Calculated properties

| Crystal | Space group | System | Method | Remark | Result |
|---|---|---|---|---|---|
| cubic Ga$_3$AlP$_4$ | P-43m, cubic | Pd atom occupying an Al lattice site (Pd$_{Al}$), ordered phase of the alloy | r2SCAN with HSE06 band edges | - | zero-phonon energy for electron capture at a centre of charge 0 1.34 eV; Franck–Condon relaxation energy on electron trapping by the 0 charge state 0.20 eV; mean phonon energy ħω for electron capture at q = 0 29 meV; lower bound to the Huang-Rhys S factor for electron capture at a centre in charge state 0 6.9; classical CC-diagram barrier to nonradiative electron trapping by a defect of charge 0 1.66 eV; PL band width W(300 K) for electron capture by the 0 state 0.25 eV |
| C_i near the interface of nitrided SiO$_2$ with polar-face 4H-SiC | - | 5.6 Å into the amorphous SiO2 from interface 2, the C face, (000-1), of 4H-SiC against nitrided SiO2, bonded to 2 O + 1 Si at charge +2, bonded to 1 O + 2 Si at charge -2 | HISS | one site in one model; shallow levels aren't counted; includes a wider rearrangement of the stack; its rebonding leaves an atom further out short of a bond; involves a charge that breaks a bond of the interface's own; the defect moves or rebonds away from this site | lowest-formation-energy charge state with the Fermi level at the valence band edge of 4H-SiC 2 e; thermodynamically stable charge state with the Fermi level at the 4H-SiC CBM -2 e |
| a-In–Ga–Zn–O with cation ratio In:Ga:Zn = 3:1:2 | - | In atom (bonded to 4 O; 3.01 Å from the defect) at an O vacancy with one H 4.4 Å away (charge -1; as H on metal; the missing O was bonded to 3 In; the metals nearest to the vacant site are In at 1.5 Å, In at 2.2 Å, Ga at 2.5 Å, In at 2.7 Å and In at 3.5 Å) | r²SCAN | not checked against measurements; a learned potential made the glass; it may ionize in a larger cell; metals trap two of the electrons, and in HSE06 such forms are almost never as stable as charge +1; includes a lasting rearrangement of the glass; without the cell's charged background, about 0.2 eV higher per unit of positive charge; with the core hole its sign may differ | initial-state contribution to the In 1s binding energy shift from the average over In atoms in the defect-free film 0.17 eV; change in the atom's initial-state In 1s binding energy on introducing the defect 0.09 eV |
| CH$_2$C(CH$_2$)NC(CH$_2$)N adsorbate on a Ni/Si-terminated NiSi(010) slab (bulk axes b < a < c) | - | - | rev-vdW-DF2 | this method missed its lab check; the surface itself rearranges | ΔE$_{form}$ with CH$_4$, NH$_3$ and H$_2$ gases as the energy reference 4.80 eV |
| otherwise H-covered Si(110) | - | gain peak (mostly the Si-H stretch of SiH bonded to three Si) in the infrared difference spectrum (after less before, reacting groups only, field normal to the surface, 20 cm-1 line width) of the step SnCl4(g) → SnCl3* + Cl* (at two bonded surface atoms (bare Si and bare Si)), 1.3 nm² cell | r2SCAN+rVV10 | not checked against measurements; the product may have lower forms | infrared intensity per cell of a single line as high as the gain peak 10 km/mol |
| CaF$_2$ surface with (111) orientation | - | reaction Ca* + F* + SiI4(g) → CaI* + SiFI3(g) at a top Ca atom (originally bonded to 7 F), simulation cell with a 1.52 nm² cross-section parallel to the surface | r2SCAN+rVV10 | not checked against measurements | reaction energy of ligand uptake -0.77 eV |
| adlayer of C$_2$H$_5$ on Al-terminated D023-ZrAl$_3$(110) | - | 1.47 nm² of surface per periodic cell | rev-vdW-DF2 | - | work function for an areal density of 0.7 adsorbates per nm² 4.26 eV; average Bader charge per adsorbate at a coverage of 0.7 nm⁻² -0.71 e; work function for an areal density of 2.0 adsorbates per nm² 4.32 eV; average Bader charge per adsorbate at a coverage of 2.0 nm⁻² -0.70 e; work function for an areal density of 4.1 adsorbates per nm² 4.44 eV; average Bader charge per adsorbate at a coverage of 4.1 nm⁻² -0.69 e |
| α-quartz SiO2(0001) with 9.7 geminal silanols per nm² | - | etch step (*O)SiF3 + CH3F(g) → *OCH3 + SiF4(g) (CH3F breaking the last Si-O back bond; once the site has reacted with 1 HF), 1.44 nm² cell | rev-vdW-DF2//r2SCAN+rVV10 | r2SCAN+rVV10 missed its lab check on barriers; other bonds change too | activation energy from the adsorbed state 3.86 eV; saddle-point energy relative to the separated-reactant asymptote 3.49 eV; transition-state energy relative to the adsorbed products 3.46 eV |
| rhombohedral perovskite LAO | - | H–N defect pair (H$_{i}$–N$_{O}$), charge 0, C1 symmetry, local vibrational mode: the highest of 2, mainly a stretch of N-H | HSE06 at r2SCAN's lattice | - | harmonic vibrational frequency 3599 cm⁻¹ |
| TiSi2 | Fddd | free-standing 2.98 nm thick (001) film, with a the shortest axis and c the longest, 14 atomic layers, with 5.1 H atoms/nm² adsorbed in an ordered layer on the top face | r²SCAN | - | H height above the topmost atom of the film 1.15 angstrom; shortest H–Si adsorbate–substrate distance 1.65 angstrom; shortest H–Ti adsorbate–substrate distance 1.99 angstrom |
| bilayer of GaSe-type Ga2SSe (Se-Ga-Ga-S from the bottom) on ZrS2 sliding from AbC AbbA to AbC BccB stacking | - | stacking written from the bottom layer up, anion sites capitalized, lattice mismatch fully accommodated by strain | rev-vdW-DF2 | not checked against measurements; sensitive to the choice of valence shells | interlayer binding energy (in AbC AbbA stacking) 18.12 meV/Å²; sliding barrier out of AbC AbbA stacking 22.58 meV per unit cell; energy barrier per interface area for sliding out of AbC AbbA stacking 1.929 meV Å⁻²; sliding barrier height leaving AbC BccB stacking 5.92 meV per unit cell; peak interlayer shear stress (out of AbC AbbA stacking) 393 MPa |
| (100)-oriented Si$_{0.5}$Ge$_{0.5}$ with a bare surface (tilted dimers, p(2×2) superstructure) | - | C atom (in C2H5; bonded to 2 H and C, and to Si of the surface) of reacted ZnEt2 (split into C2H5Zn (on Ge) and C2H5 (on Si)), at a coverage of 0.82/nm² | r2SCAN ΔSCF on r2SCAN+rVV10 geometries | not checked against measurements; one random arrangement of the alloy; other products may be lower | C 1s binding energy shift referenced to C bonded to 2 H, C and Zn in gaseous diethylzinc -0.60 eV; initial-state C 1s CLS relative to C bonded to 2 H, C and Zn in gas-phase DEZn 1.16 eV; final-state (screening) part of the C 1s shift (relative to C bonded to 2 H, C and Zn in gaseous ZnEt2) -1.76 eV |
| Ga-doped polar orthorhombic ZrO$_2$ (Pca2₁) with Ga on 6.25% of cation sites and charge-compensating vacancies on 1.56% of O sites | - | (001)-oriented film at -2% epitaxial strain, biaxial, one Zr$_{30}$Ga$_2$O$_{63}$ special quasirandom structure, uniform switching through the Pbcm phase, oxygen ions passing through the cation planes | LDA | not checked against measurements | transition-state energy for polarization switching, relative to the initial polar state 108.8 meV per formula unit; E$_{reversed}$ − E$_{initial}$ (dopants fixed in place) 12.5 meV per formula unit; P$_s$ along c (ΔP/2) 72.1 μC cm⁻² |
| amorphous Ga$_2$O$_3$ | - | O atom (neighbours Ga at 1.91 Å (which has 4 O), Ga at 1.93 Å (5 O), Ga at 2.24 Å (5 O), Ga at 2.27 Å (5 O); 1.55 Å from the defect) at an O vacancy (charge +2; the missing O was bonded to 3 Ga; nearest metals Ga at 1.7 Å, Ga at 2.0 Å, Ga at 2.8 Å, Ga at 3.3 Å and Ga at 3.3 Å) | r2SCAN with a full core hole | such values missed their lab check; a learned potential made the glass; includes a lasting rearrangement of the glass | O K-edge XAS onset shift vs. the same atom in the defect-free structure -0.71 eV; O K-edge XAS centroid shift vs. the same atom in the defect-free structure -1.09 eV |
| chlorinated α-Al2O3(0001), with 5.1 terminal Cl and 5.1 bridging OH per nm² | - | recoil ejection of OH from the surface, OH with 3 O-Al bonds to the surface given 10.66 eV of translational energy straight out along the normal, its O starting 2.63 Å under the highest atom, single run in a 1.37 nm² cell at 0 K | r2SCAN molecular dynamics | - | max. OH restoring force 6.51 eV/Å; vertical displacement of OH at maximum force 1.45 angstrom; polar ejection angle θ of OH at the moment of escape 14 degrees; E$_∥$ of OH as it clears the surface 0.05 eV; rotational and vibrational kinetic energy of OH on leaving the surface 0.15 eV; substrate kinetic energy as OH escapes from the surface 1.22 eV |
| anatase TiO2 | I41/amd | Co on Ti's site, net spin 3 μB at charge +2 and 2 μB at charge +1, in a metastable form at charge +2 | DD-r2SCAN | the same atoms are lower as another defect; the host also self-traps holes; such values missed their lab check | vertical valence-band-to-defect transition energy, initial charge +2 1.85 eV |
| Nb(110) surface, no adsorbates or surface termination groups | - | reaction TiCl4 → TiCl3* + Cl* (dissociative adsorption), cell cross-section 1.23 nm² parallel to the surface | r2SCAN+rVV10 | a more strongly bound state lies off this path | ZPE shift of the initial-state adsorption energy (before reaction) 0.01 eV |
| N vacancy near the interface of SiO$_2$ on polar Al$_{0.25}$Ga$_{0.75}$N surfaces | - | 5.8 Å into the Al0.25Ga0.75N from interface 2, the N face, (000-1), of Al0.25Ga0.75N against SiO2, at a site bonded to 2 Al + 2 Ga, Fermi level at the VBM of Al0.25Ga0.75N, against N2 molecules | HSE06 | one site in one model; includes a wider rearrangement of the stack; not converged with the cell's size; an unsure charge correction; not checked against measurements | defect formation energy E$_f$ for q = +3 -0.03 eV |
| Y migration along the Σ5 (210)[001] symmetric tilt grain boundary in fcc Rh | - | - | RPBE | the same calculation in r2SCAN missed its lab check | segregation energy from the Rh lattice interior, most stable bulk site as reference (negative = stable segregation) -1.88 eV |
| SiC (polytype 3C, space group F-43m, dopant In, C-site dopant occupancy 6.25%, concentration 3.0×10²¹ cm⁻³) | - | periodic dopants in the neutral charge state, lattice vectors of the r2SCAN-relaxed undoped host, spin-orbit effects omitted | TASK on r2SCAN geometries | not checked against measurements; the valence band edge is ill-defined | calculated centre of gravity of the lowest minority-spin impurity band in the gap above the valence-band edge 1.30 eV; calculated bottom of the lowest minority-spin dopant-induced band in the gap, with respect to the VBM 1.08 eV; calculated upper band edge of the lowest minority-channel dopant band within the bandgap, referenced to the VBM 1.83 eV; occupancy of the lowest minority-spin impurity band in the band gap 99 %; localization on In of the lowest minority-spin impurity band in the gap 30 %; contribution of the neighbors of In to the lowest minority-spin impurity band in the gap 26 % |
| amorphous Ru36Ta24C40 | - | melt-quenched | PBEsol | some light atoms bonded to each other; a learned potential made the glass | N(E$_F$) 0.48 states/(eV atom) |
| rupture of the Si–Cl bond in SiCl$_2$(OH)-Cl by hydrolysis in aqueous medium with HF as promoter | - | 3 additional explicit water molecules, 1 M etchant, associative mechanism | LC-ωPBE-D3(BJ)/SMD//B3LYP-D4 | this method missed its lab check | relative Gibbs energy of the pre-reactive complex (25 °C, separated reactants as zero) 14.3 kJ mol⁻¹ |
| 4H-silicon carbide | - | Cl–Al defect pair (Cl$_{C}$–Al$_{Si}$), 4H polytype, charge -2, on the C site with 4 Si at 1.88 to 1.90 Å and the Si site with 4 C at 1.88 to 1.89 Å, atom: Si with 3 C at 1.85 Å and 3 Si at 2.47 to 2.49 Å, 2.6 Å from the defect | r2SCAN ΔSCF | such values missed their lab check; the frozen core may make Si's shifts 10 to 20% too large | ΔE$_B$(Si 2p) relative to the same site in the perfect lattice -1.72 eV; Si 2p core-level binding energy shift relative to the average over Si sites in the perfect crystal -1.70 eV; initial-state contribution to the Si 2p core-level shift relative to the same site in the perfect crystal -1.31 eV; final-state relaxation contribution to the Si 2p BE shift from the perfect-lattice value at the same site -0.41 eV |
| cuprite copper(I) oxide | - | interstitial K (K$_{i}$) diffusion, path: the lowest for long-range travel, charge +1 | r²SCAN | a rival form or path lies close; not checked against measurements | activation volume for migration (positive when the barrier increases with pressure) -12.0 Å^3; strain derivative of the migration barrier for biaxial strain in the (001) plane (tensile positive), minimum over orientations -50 meV/%; strain derivative of the migration barrier for biaxial strain in the (001) plane (tensile positive), maximum over orientations 61 meV/%; (∂E$_m$/∂ε)_min over orientations, uniaxial stress along [110], tension positive -71 meV/%; largest (most positive) strain coefficient of the migration energy among orientations, under uniaxial tension along [110] 50 meV/% |
| RuCp2 adsorbed on hydroxylated monoclinic ZrO2(001), with 7.5 bridging OH per nm² | - | coverage 0.93 per nm², intact | ωB97M-V//r2SCAN+rVV10 | not checked against measurements | adsorption energy E$_{ads}$ (negative = exothermic) -0.79 eV |
| SrTiO$_3$ in the cubic Pm-3m structure with 1.23% of the O atoms replaced by H (6.2×10²⁰ cm⁻³) | - | periodic dopants in the neutral charge state, lattice vectors of the r2SCAN-relaxed undoped host, spin-orbit effects omitted | LAK on r2SCAN geometries | the same calculation in HSE06 missed its lab check | ε$_F$ − ε$_v$ 2.685 eV; electron optical effective mass 0.785 mₑ; ħω_p 1.04 eV |
| gaseous Zr(NMe2)2(OH) | - | name: bis(dimethylamido)(hydroxo)zirconium | G0W0@ωB97X-D3(BJ)//ωB97X-D3(BJ) | not checked against measurements | electron binding energy of occupied level 19, numbered downward from the highest with degenerate levels taken together 26.9 eV; electron binding energy of occupied level 20, numbered downward from the highest with degenerate levels taken together 29.2 eV; electron binding energy of occupied level 21, numbered downward from the highest with degenerate levels taken together 34.9 eV; electron binding energy of occupied level 22, numbered downward from the highest with degenerate levels taken together 36.0 eV |
| interfacial N dangling bond backed by three Ga, with F added, in Si$_3$N$_4$ on the polar faces of GaN | - | 1.1 Å deep in GaN, interface 2, N-face (000-1) GaN/Si$_3$N$_4$ | r²SCAN | one site in one model; a lower structure may be missing; the passivant doesn't stay bonded at the defect; the defect moves or rebonds away from this site; the same calculation in HSE06 missed its lab check | Fermi level position above the GaN VBM where the stable charge state changes between 0 and -1 1.05 eV; Fermi level position above the GaN VBM where the stable charge state changes between -1 and -2 1.46 eV |
| the aqueous cleavage of the Al-O bond of AlF2(H2O)-OAl(OH)2(H2O) (a cluster model of Al2O3) by acid hydrolysis with H3O⁺ | - | 3 further explicit waters, etchant at 1 mol/L, hydrolysis | PBE0-D3(BJ)/SMD//B3LYP-D4 | this method missed its lab check; the change with temperature is unreliable; the metal has fewer neighbors than in many solids, so may react far more easily than its film; the metal may hold too few waters; ωB97M-V's barriers on metals are below measured ones; forms with a further bridge, which can be much lower, were left out | log10 of the per-bond transition state theory rate in s⁻¹ at 80 °C in 1 M etchant 7.7; log10 of the per-bond transition state theory rate in s⁻¹ at 160 °C in 1 M etchant 8.7 |
| Al-doped wurtzite CdSe (P6₃mc) with Al on 1.39% of the Cd sites (2.4×10²⁰ cm⁻³) | - | ordered doping with neutral centers, lattice parameters constrained to undoped r2SCAN+rVV10 values, excluding spin-orbit coupling | LAK on r2SCAN geometries | not checked against measurements | height of the Fermi level above the conduction band bottom for rigid-band doping of the pure crystal to the same free-electron density 0.740 eV; rigid-band density of states at the Fermi level of the undoped host at the same electron concentration 6.9e+20 per eV per cm³ |
| homogeneous gas reaction in which ZrH$_2$Cl$_2$ and AlH$_3$ swap ligands to yield ZrH$_3$Cl and AlH$_2$Cl | - | - | ωB97X-D3(BJ) | - | r(Zr–H) for the bond formed in the first product 1.84 angstrom; Mayer's bond order for the new zirconium-hydrogen bond in the first-listed product 0.96; partial atomic charge (Hirshfeld) on Zr in product 1 0.70 e; interatomic distance R(Al-Cl) of the newly created bond in the second product 2.10 angstrom; MBO(Al–Cl) for the new bond in the second product 1.18; Al Hirshfeld charge (product 2) 0.52 e |
| HCOOH* dissociation to CHOH* and O* on the Ru(10-15) surface with 1.8 preadsorbed EtCp ligands per nm² | - | 1.69 nm² of surface per periodic cell | harmonic transition-state theory on r2SCAN+rVV10//rev-vdW-DF2 | the same calculation in rev-vdW-DF2 missed its lab check on clean surfaces' barriers; any barrier to entering the layer is left out | log10 of the reactive sticking coefficient at 300 °C, neglecting site blocking by the layer 0.0 |